Calculated properties

| Formula | Space group | Method | Shear modulus [GPa] | Young's modulus [GPa] |
|---|---|---|---|---|
| ordered Mg0.5Cd0.5S | P-4m2 | r2SCAN | 19 | 51 |
| ScTaO4 | C2/m | r2SCAN | 47 | 130 |
| Sc2Mg2Pd | I4/mmm | r2SCAN | 36 | 90 |
| Sc2InTe4 (scandium indium telluride) | Cmcm | r2SCAN | 20 | 53 |
| CoGe53 (cobalt germanide) | F-43m | r2SCAN | 50 | 122 |
| O7Se2Th | P21/c | r2SCAN | 32 | 83 |
| Ni-Cu compound Ni5Cu7 | Cmmm | r2SCAN | 72 | 192 |
| Rb2ZnSnSe4 (rubidium zinc tin selenide) | I-42m | r2SCAN | 14 | 35 |
| MnGa2O4 | Fd-3m | r2SCAN+U | 70 | 185 |
| Ti-Cu-Al compound Ti3Cu4Al2 | P-3m1 | r2SCAN | 65 | 168 |
| Ti2VC2 (titanium vanadium carbide) | C2/m | r2SCAN | 133 | 327 |
| ordered Mg0.75Zn0.25Se | P-43m | r2SCAN | 20 | 53 |